Computed values

Compound, Symmetry, Case, Functional, Remark, Result
the aqueous cleavage of the B-O bond of B(OH)2-OB(OH)2 (a cluster model of B2O3) by water (helped by H3PO4), -, "3 further explicit waters, etchant at 1 mol/L, associative path", ωB97M-V/SMD//B3LYP-D4, this method missed its lab check, "Gibbs energy of the reactant complex relative to the separated reactants (25 °C) 17.3 kJ/mol; Gibbs energy of the first transition state relative to the separated reactants (B-O forms, 25 °C) 43.3 kJ/mol; Gibbs energy of the intermediate relative to the separated reactants (adduct, 25 °C) 33.8 kJ/mol; Gibbs energy of the second transition state relative to the separated reactants (B-O breaks and 2 H transfers, 25 °C) 44.1 kJ/mol; Gibbs energy of the product complex relative to the separated reactants (25 °C) 11.0 kJ/mol"
perovskite SrTiO3 with 1 La for Sr and 1 Na for Sr in 4 formula units, -, "lowest arrangement found, stress-free, space group Amm2, pseudocubic axes a ≤ b ≤ c", LDA, "the same calculation in r2SCAN+rVV10 missed its lab check; functionals disagree on how polar it is; the soft mode is very sensitive to the pseudopotentials; the cell is polar, so this may be a frozen ferroelectric's response; omits the quantum motion that keeps real SrTiO3 non-polar", soft-mode frequency along a 54 cm-1; soft-mode frequency along b 60 cm-1; soft-mode frequency along c 82 cm-1; soft-mode share of the ionic permittivity along a 0.75; soft-mode share of the ionic permittivity along b 0.54; soft-mode share of the ionic permittivity along c 0.12
gas-phase reaction PdMe2(tmeda) → PdMe(tmeda) + Me, -, tmeda: tetramethylethylenediamine, r2SCAN-D4//PBE0-D3(BJ), not checked against measurements, bond dissociation enthalpy at 298 K 252.0 kJ/mol
gaseous BCl3(SMe2), -, name: trichloro(dimethyl sulfide)boron, PBE0-D3(BJ)//ωB97X-D3(BJ), not checked against measurements, vertical ionization energy 9.97 eV; adiabatic ionization energy (the cation is in loosely held pieces) 8.82 eV; adiabatic electron affinity (the anion is in loosely held pieces) 0.76 eV; anion vertical detachment energy (the anion is in loosely held pieces) 4.27 eV
amorphous HfO2 on amorphous Al2O3, -, O atom (bonded to 1 Al at 1.75 Å and 2 Hf at 2.08 to 2.13 Å; 2.1 Å from the defect's centre; 0.6 Å into the amorphous Al2O3 from the interface) at an O vacancy (charge +2; 1.9 Å into the amorphous Al2O3 from the interface) in a stack, PBEsol ΔSCF on HSE06 geometries, atoms' shifts narrowly missed their lab check; one small model of the interface; includes a wider rearrangement of the stack; the band offset between the layers probably has the wrong sign, core-level O 1s binding-energy shift (relative to the mean line inside the amorphous HfO2 without the defect) 0.69 eV; initial-state part of the O 1s shift (relative to the mean line inside the amorphous HfO2 without the defect) 0.23 eV; final-state (screening) part of the O 1s shift (relative to the mean line inside the amorphous HfO2 without the defect) 0.46 eV
bare Cu(111), -, "S atom (in CH3S; bonded to C, and to 2 Cu of the surface; one of 2 alike) of reacted Me2S2 (split into 2 × CH3S (on Cu)), coverage 1.14 per nm²", RPBE ΔSCF on r2SCAN+rVV10 geometries, not checked against measurements; other products may be lower, "core-level S 2p3/2 binding-energy shift (relative to S bonded to C and S in gaseous Me2S2, after adding the adsorbate-free surface's work function) -2.76 eV"
TaN, P6̄m2, "Oᵢ migration, ∥ [001], fastest axis", RPBE + harmonic transition-state theory on rescaled r2SCAN geometries and vibrations, "not checked against measurements; a lower path may have been missed; most of the impurity would be trapped at vacancies, so a measured diffusivity would be lower", log10 of the diffusivity in m²/s (100 °C) -56.0; log10 of the diffusivity in m²/s (400 °C) -33.7; log10 of the diffusivity in m²/s (800 °C) -23.3; activation energy of diffusion (Arrhenius slope at 400 °C) 3.71 eV; log10 of the diffusion prefactor D0 in m²/s (400 °C) -5.9
wurtzite-structure Al₀.₆₇Sc₀.₃₃N with 6.25% cation-site occupancy by hafnium and 2.08% charge-compensating metal-site vacancies, -, "zero external stress, random alloy modelled by one Al₂₈Sc₁₆Hf₃N₄₈ SQS", r2SCAN+rVV10, not checked against measurements, lattice constant a 3.310 Å; lattice constant c 4.947 Å